Zn(H2PO4)2·2H2O [P2_1/c]; r²SCAN+rVV10; electron effective mass along the b axis: 0.47 m₀; electron m* at 2° relative to the c axis: 0.49 m₀; effective mass of electrons at an angle of 2° to the normal of the (100) plane: 0.53 m₀
rubidium sodium sulfide RbNaS [P4/nmm]; r²SCAN+rVV10; me* in the ab plane: 0.31 m₀; electron effective mass along c: 0.30 m₀
rubidium cobalt telluride Rb2CoTe2 [Ibam]; r²SCAN+rVV10; electron effective mass along c: 3.4 m₀
bismuth cadmium platinum oxide Bi2CdPtO6 [R3]; r2SCAN; me* in the ab plane: 0.64 m₀; electron effective mass along c: 0.67 m₀
TlCdCoCl5 [C2/c]; r²SCAN+U+rVV10; electron m* at 5° relative to the c axis: 5.4 m₀; electron effective mass along the b axis: 11 m₀; effective mass of electrons at an angle of 5° to the normal of the (100) plane: 25 m₀
lithium vanadium oxide Li2V3O6 [P1]; r²SCAN+U; electron effective mass at 5° from [111]: 17 m₀; electron effective mass in a direction tilted 17 degrees from the a axis: 42 m₀
barium platinum oxide Ba3PtO4 [I4/mmm]; r2SCAN; me* in the ab plane: 1.6 m₀; electron effective mass along c: 0.32 m₀
Sb2S3 (antimony trisulfide) [C2/m]; r²SCAN+rVV10; electron effective mass me* at 5° from the (001) normal: 0.30 m₀; electron effective mass along the b axis: 0.31 m₀; electron effective mass in a direction tilted 5 degrees from the a axis: 0.37 m₀